DFT results

Compound	Symmetry	Case	Theory	Remark	Result
Pt5Se8Te2	P3m1, No. 156	P at the Se position (P_Se) (site 2 of 8), 1-in-32 replacement	OFR2	-	density of states within about 0.4 eV of the Fermi energy 0.296 states/eV per atom
AgIn6Au5Sn3	P1, No. 1	neutral Sn-on-Au antisite defect (Sn_Au) (next to 1 Ag, 6 In and 1 Sn), supercell of 30 atoms	HSE06	-	density of states within about 0.4 eV of the Fermi energy 0.292 states/eV per atom
Pd10Pb2BiSb	I4/mmm, No. 139	-	r2SCAN	-	mass per unit volume 11.77 g/cm³; ⟨dNN⟩ 2.746 Å; lattice parameter a 5.758 Å; cell length c 15.40 Å; avg. distance from Sb to its 8 NNs 2.688 Å; avg. distance from Bi to its 8 NNs 2.734 Å
Pd4NiIn5	P4/mmm, No. 123	-	PBEsol	without LO-TO splitting	top zone-centre optical mode 171 cm⁻¹
Ti2N2S	P63/mmc, No. 194	As at the S position (As_S), 1-in-6 replacement	SG4	-	density of states within about 0.4 eV of the Fermi energy 0.159 states/eV per atom
Ti4InSiC2	P-6m2, No. 187	(11-20) surface plane, 7.7-Å-thick slab	PBEsol	-	specific surface energy 2.52 J/m²
Ti8C3N2	C2/m, No. 12	(110) surface plane, 15.4-Å-thick slab	r2SCAN+D3(BJ)-ATM	-	specific surface energy 2.81 J/m²
IrAl3	P63/mmc, No. 194	Sn at the Ir position (Sn_Ir), 5.56% Sn doping	HSE06	doubtful: the cell isn't fully relaxed	density of states within about 0.4 eV of the Fermi energy 0.167 states/eV per atom
Co2Ni3As2	-	(010)-oriented slab, approximately 11 Å thick, indexed in the unit cell of the ordered structure	PBEsol+DMFT	-	maximum dynamically screened moment of a d shell in the paramagnetic state 1.167 μ_B; maximum instantaneous local moment of a d shell 1.654 μ_B; quasi-particle mass in units of the bare band mass 2.683
Ga4Al3As6Sb	R3m	Ge substituting for Ga (site 1 of 4), 1 in 12	optPBE-vdW	doubtful	total spin magnetic moment of the cell 0.320 μ_B; maximum site-projected spin moment 0.042 μ_B
Cu2HgGeS3Se	Cm, No. 8	Ga at the Hg position (Ga_Hg), 1-in-4 replacement	r2SCAN	doubtful	total spin magnetic moment of the cell 0.162 μ_B; maximum site-projected spin moment 0.010 μ_B
Zn5SSe4	I-4, No. 82	-	PET-MAD-S 1.6 (machine-learned potential)	-	bulk modulus K 63 GPa
Pt4Ag	C2/m, No. 12	-	TASK	-	density of states within about 0.2 eV of the Fermi energy 1.266 states/eV per atom
NiCu3	R-3m, No. 166	(11-20) surface plane, 5.0-Å-thick slab	r2SCAN	-	density of states within about 0.2 eV of the Fermi energy 0.572 states/eV per atom; spin polarization around the Fermi energy -29.96 %; maximum site-projected spin moment 0.735 μ_B
wolframite-type ScTaO4	P2/c, No. 13	(110) surface plane, 7.3-Å-thick slab	HSE03	-	theoretical bandgap energy 4.81 eV
TaNb2WTe8	Imm2, No. 44	-	rVV10	-	formation energy -0.23 eV atom⁻¹